DFT results

formula	space group	system	functional	remark	result	lab value
tin vanadium germanide (SnVGe2)	P-4m2, No. 115	-	MACE-MPA-0 (machine-learned potential)	-	volume 27 Å^3/atom	-
Y2Ti2O3S3	P-4m2, No. 115	at p = 2.5 GPa	PBEsol	-	mean density of states in a window of roughly ±0.2 eV centred on E_F 0.553 states/eV per atom; spin polarisation in the vicinity of the Fermi level -9.76 %; largest atomic spin magnetic moment 0.132 μ_B	-
TiMoNb3Ru5	Pm	-	r2SCAN	-	formation enthalpy -0.3 eV/atom	-
ordered Ga0.75Al0.25As	Pmm2, No. 25	biaxial ε_∥ = -2%, (100) plane	PBEsol	-	a-axis lattice constant 4.060 Å; unit-cell edge length b 7.864 Å; unit cell dimension c 5.543 Å; crystallographic density D_x 5.028 g cm⁻³; average nearest-neighbor distance ⟨d_NN⟩ 2.420 Å; minimum distance from Ga to its nearest neighbors 2.418 Å	-
AlB4N5	R3m	-	r2SCAN+rVV10	-	directionally averaged hole effective mass (harmonic mean) 0.929 mₑ	-
RuAl2	I4/mmm	at 5 GPa	PET-OMat-S (machine-learned potential)	-	lowest ω_opt(Γ) (< 0 if imaginary) 254.3 cm-1	-
ZrV3Si2Ge2	Pm, No. 6	in the ZrTi3Si2Ge2 lattice	PBEsol	-	average nearest-neighbor distance ⟨d_NN⟩ 2.529 Å; mean bond length between the V site and its 7 nearest neighbours 2.651 Å	-
Li2PbGeS4	I-4, No. 82	-	PBE+D3	-	directionally averaged hole effective mass (harmonic mean) 0.975 mₑ	-
GeZrO4	Cmmm, No. 65	-	LDA	-	effective mass of electrons 0.38 mₑ	-
ordered GaP0.2As0.8	R3m, No. 160	biaxial ε_∥ = +1.5%, (0001) plane	PET-OMat-S (machine-learned potential)	-	volume 24 Å^3/atom	-
PCl3	P63	-	LDA	without LO-TO splitting	maximum zone-center phonon frequency (no LO-TO splitting) 475 cm-1	-
indium gallium aluminum phosphide (InGa4AlP6)	R3, No. 146	-	GFN1-xTB (tight binding)	without LO-TO splitting	maximum zone-center phonon frequency (no LO-TO splitting) 394 cm-1	-
zirconium tantalum carbide (ZrTa5C6)	P-3m1, No. 164	-	PET-OMat-S (machine-learned potential)	-	bulk modulus K 292 GPa	-
iron magnesium sulfide (FeMg3S8)	R-3, No. 148	-	PBEsol	doubtful: the gap is so narrow that the bands may be inverted	effective mass of electrons 1.40 mₑ	-
Ir-Ag-Cu compound IrAgCu	P3m1, No. 156	in the CoAgCu lattice	r2SCAN	doubtful	average electron speed at the Fermi level 4.385 10⁵ m/s	-
SnSSe	Cc	-	PBEsol	-	volume 29 Å^3/atom	-
2H-tungsten(IV) sulfide	-	uniaxial strain ∥ [11-20]: -0.75%	rVV10	-	lowest ω_opt(Γ) (< 0 if imaginary) 25.41 cm-1	-
Pd5CoGe3	Amm2	-	r2SCAN+rVV10	doubtful: it includes the strain energy of another functional's geometry	formation enthalpy -0.4 eV/atom	-
AlSb	F-43m	-	LDA	-	G_Hill 32.23 GPa; Young's modulus (Voigt–Reuss–Hill average) 81.25 GPa; second-order elastic constant C11 86.78 GPa; second-order elastic constant C12 41.38 GPa; second-order elastic constant C44 40.77 GPa	shear modulus 33 GPa (polycrystal, 298 K), Young's modulus 79.4 GPa (zincblende, isotropic polycrystal average), C11 87.7 GPa (cubic), C12 44.2 GPa (single crystal, 298 K, adiabatic), C44 40.76 GPa (zinc blende, 300 K)
ordered PtSi0.25Ge0.75	Pm, No. 6	biaxial ε_∥ = +0.5%, (100) plane	PBEsol	-	longest Ge bond length in the first coordination shell 2.989 Å; lattice strain perpendicular to the (100) planes -0.540 %	-
ordered AlAs0.5Sb0.5	R3m, No. 160	-	revPBE+D3(BJ)	-	formation enthalpy -0.2 eV/atom	-
monoclinic nickel diphosphide	-	-	PET-OMat-S (machine-learned potential)	-	formation enthalpy -0.4 eV/atom	formation enthalpy -129.3 kJ/mol (298 K, relative to white phosphorus)
Mn-Pt-Ni compound MnPtNi2	Cmmm, No. 65	-	PBEsol	not the ground state	crystallographic density D_x 12.41 g cm⁻³; average nearest-neighbor distance ⟨d_NN⟩ 2.571 Å; a-axis lattice constant 5.182 Å; unit-cell edge length b 7.086 Å; unit cell dimension c 2.679 Å; mean bond length between the Mn site and its 12 nearest neighbours 2.592 Å	-
barium strontium titanium oxide (Ba2SrTi3O9)	Amm2, No. 38	-	r2SCAN	-	calculated bandgap energy 2.4 eV	-